{"formula": "monoclinic Ba2AuN2", "sg": "C2/c, #15", "xc": "r²SCAN", "total magnetic moment per atom [μB/atom]": 0.06}
{"formula": "CaV5O7", "sg": "P21/c", "xc": "r²SCAN+U", "number of 3d electrons per vanadium atom in filled states": 3.4, "vanadium 3d band centre (filled states only, valence band top at zero) [eV]": -2.37, "number of 2p electrons per oxygen atom in filled states": 5.1, "oxygen 2p band centre (filled states only, valence band top at zero) [eV]": -5.44}
{"formula": "orthorhombic CrZn3", "sg": "Cmcm, #63", "xc": "r²SCAN", "EFG tensor eigenvalue V_zz for Cr [×10²¹ V/m²]": 0.35, "EFG asymmetry (Cr)": 0.65, "abs(C_Q) for Cr [MHz]": 1.26, "max. NQR freq. (Cr) [MHz]": 0.672}
{"formula": "hexagonal Ti3Nb3Ge2Si", "sg": "P-62m, #189", "xc": "r²SCAN", "ε_2^inter(3 eV)": 14, "ε_2^inter(5 eV)": 10}
{"formula": "rhombohedral FrK2Ag3Bi2", "sg": "R-3m, #166", "xc": "r²SCAN shifted to the HSE06 gap with spin–orbit coupling", "long-wavelength refractive index": 3.11, "ε_∞": 9.69, "index of refraction at 589 nm": 4.17, "Δn (long-wavelength limit)": 0.124, "birefringence (λ = 589 nm)": 0.370, "E_onset (direct absorption, α = 1/μm) [eV]": 1.20}
{"formula": "Ca(VO)2(PO4)2·4H2O", "sg": "P1", "xc": "r²SCAN+U", "C44 [GPa]": 22.9, "C55 [GPa]": 27.0, "C66 [GPa]": 39.1, "C14 [GPa]": 0.9, "C15 [GPa]": 1.0, "C16 [GPa]": -0.5}
{"formula": "MgHf2Sn", "sg": "P4/mmm", "xc": "r²SCAN", "elastic shear modulus [GPa]": 55.7, "E-modulus [GPa]": 140, "ν": 0.26, "mass density [g cm⁻³]": 9.82, "bulk modulus B [GPa]": 97.2, "Ranganathan–Ostoja-Starzewski anisotropy index": 0.84}
{"formula": "rhombohedral LaMg2Pd4Zn", "sg": "R-3m, #166", "xc": "r²SCAN", "ε_2^inter(0.5 eV)": 91, "ε_2^inter(0.75 eV)": 65, "ε_2^inter(1 eV)": 44, "ε_2^inter(1.25 eV)": 28, "ε_2^inter(1.5 eV)": 19, "ε_2^inter(2 eV)": 9.6}
{"formula": "monoclinic Fr2H2Se", "sg": "C2/c, #15", "xc": "r²SCAN+rVV10", "electron effective mass m_e* along the b direction [m0]": 0.45, "effective electron mass at 7° to the a direction [m0]": 0.47, "electron effective mass in a direction tilted 7 degrees from the perpendicular to the ab plane [m0]": 0.49}
{"formula": "orthorhombic GeTe2F12", "sg": "Pnnm, #58", "xc": "r²SCAN", "number of 4s electrons per germanium atom in filled states": 0.5, "germanium 4s band centre (filled states only, valence band top at zero) [eV]": -7.16, "number of 4p electrons per germanium atom in filled states": 0.7, "germanium 4p band centre (filled states only, valence band top at zero) [eV]": -4.14, "number of 5s electrons per tellurium atom in filled states": 1.6, "tellurium 5s band centre (filled states only, valence band top at zero) [eV]": -6.91}
{"formula": "BaMn2Sb2", "sg": "I4/mmm", "xc": "r²SCAN+rVV10", "abs(C_Q) for Mn [MHz]": 12.6, "max. NQR freq. (Mn) [MHz]": 3.77, "EFG tensor eigenvalue V_zz for Sb [×10²¹ V/m²]": 0.148, "EFG asymmetry (Sb)": 0.00, "abs(C_Q) for Sb [MHz]": 1.95, "max. NQR freq. (Sb) [MHz]": 0.585}
{"formula": "monoclinic Mn5VO12", "sg": "C2/m, #12", "xc": "r²SCAN+U+rVV10", "net magnetization [T]": 0.98}
{"formula": "Sr5Bi2O2", "sg": "P4/mmm", "xc": "r²SCAN+rVV10", "compression modulus [GPa]": 48}
{"formula": "Rb2MgHf2Se6", "sg": "C2/m", "xc": "r²SCAN+rVV10", "EFG tensor eigenvalue V_zz for Rb [×10²¹ V/m²]": -6.05, "EFG asymmetry (Rb)": 0.09, "abs(C_Q) for Rb [MHz]": 19.5, "max. NQR freq. (Rb) [MHz]": 9.78, "EFG tensor eigenvalue V_zz for Mg [×10²¹ V/m²]": -0.139, "EFG asymmetry (Mg)": 0.42}
{"formula": "orthorhombic Pt5ZnAl2", "sg": "Cmmm, #65", "xc": "r²SCAN", "volume-specific absorption cross-section σ_abs/V of a small sphere in H₂O (400–700 nm) [μm²/μm³]": 12, "volume-specific absorption cross-section σ_abs/V of a small sphere in H₂O (700–1350 nm) [μm²/μm³]": 3.2}
{"formula": "trigonal EuCrTeO6", "sg": "P-31c, #163", "xc": "r²SCAN", "total magnetic moment per atom [μB/atom]": 1.00}
{"formula": "orthorhombic RbTaWO6", "sg": "Imma, #74", "xc": "r²SCAN", "hole effective mass along [010] [m0]": 1.3, "m_h* along c [m0]": 2.8, "a-axis hole effective mass [m0]": 4.8}
{"formula": "orthorhombic BaSrGeO4", "sg": "P212121, #19", "xc": "r²SCAN shifted to the HSE06 gap", "E_onset (direct absorption, α = 1/μm) [eV]": 6.03, "calculated absorption onset relative to the band gap [eV]": 0.20, "E_onset (direct absorption, α = 10/μm) [eV]": 6.77, "optical absorption coefficient for vertical transitions at a wavelength of 589 nm [per μm]": 0.00, "theoretical maximum power conversion efficiency of a 0.5 μm thick solar cell from direct absorption [%]": 0.0}
{"formula": "hexagonal MnFe3", "sg": "P63/mmc, #194", "xc": "r²SCAN", "L*": 82, "CIELAB a*": -1, "CIELAB b* (+ yellow, − blue)": 1, "CIE 1976 a,b chroma": 1}
{"formula": "orthorhombic ScPtSi3", "sg": "Cmmm, #65", "xc": "r²SCAN", "ε_2^inter(3 eV)": 19, "ε_2^inter(5 eV)": 10}
{"formula": "triclinic FeB2O4", "sg": "P-1, #2", "xc": "r²SCAN+U", "EFG tensor eigenvalue V_zz for Fe [×10²¹ V/m²]": 17.3, "EFG asymmetry (Fe)": 0.39}
{"formula": "monoclinic Mg2GaAs", "sg": "Cm, #8", "xc": "r²SCAN", "resistivity × MFP, worst axis [×10⁻¹⁶ Ω m²]": 186}
{"formula": "CdAsSe2Cl", "sg": "C2/m", "xc": "r²SCAN+rVV10 shifted to the HSE06 gap", "calculated absorption onset relative to the band gap [eV]": 0.48, "E_onset (direct absorption, α = 10/μm) [eV]": 2.43, "optical absorption coefficient for vertical transitions at a wavelength of 589 nm [per μm]": 1.4, "theoretical maximum power conversion efficiency of a 0.5 μm thick solar cell from direct absorption [%]": 18.5}
{"formula": "monoclinic Tl3V2Cl9", "sg": "Cm, #8", "xc": "r²SCAN+U+rVV10", "Bader partial charge averaged over Tl sites [e]": 0.80, "Bader partial charge averaged over V sites [e]": 1.76, "Bader partial charge averaged over Cl sites [e]": -0.66}
{"formula": "monoclinic TlBaPuCl6", "sg": "Cc, #9", "xc": "r²SCAN+U", "NN Pu–Cl separation [Å]": 2.73, "NN Ba–Cl separation [Å]": 3.07, "NN Tl–Cl separation [Å]": 3.22}
{"formula": "CrMn2Zn", "sg": "P4/mmm", "xc": "r²SCAN", "spectral reflectance R(λ) at 450 nm [%]": 39, "spectral reflectance R(λ) at 550 nm [%]": 45, "spectral reflectance R(λ) at 633 nm [%]": 49, "spectral reflectance R(λ) at 650 nm [%]": 50}
{"formula": "VMnGa2", "sg": "P4/mmm", "xc": "r²SCAN", "volume [Å3/atom]": 14.2}
{"formula": "orthorhombic FePt2", "sg": "Cmcm, #63", "xc": "r²SCAN", "EFG tensor eigenvalue V_zz for Fe [×10²¹ V/m²]": -1.90, "EFG asymmetry (Fe)": 0.59}
{"formula": "tetragonal CaCoBN", "sg": "P4/nmm, #129", "xc": "r²SCAN", "ε_2^inter(0.5 eV)": 51, "ε_2^inter(0.75 eV)": 23, "ε_2^inter(1 eV)": 10, "ε_2^inter(1.25 eV)": 7.9, "ε_2^inter(1.5 eV)": 7.9, "ε_2^inter(2 eV)": 9.2}
{"formula": "tetragonal Ba2MgAu7", "sg": "P-4m2, #115", "xc": "r²SCAN", "Fermi-level density of states g(E_F) in the presence of SOC [per eV per atom]": 0.44}
{"formula": "cubic perovskite rubidium lead fluoride", "xc": "r²SCAN", "NN Pb–F separation [Å]": 2.40, "NN Rb–F separation [Å]": 3.39}
{"formula": "Cs2RbP2", "sg": "C2/c", "xc": "r²SCAN+rVV10", "abs(C_Q) for Rb [MHz]": 16.7, "max. NQR freq. (Rb) [MHz]": 8.85, "EFG tensor eigenvalue V_zz for P [×10²¹ V/m²]": -8.48, "EFG asymmetry (P)": 0.12}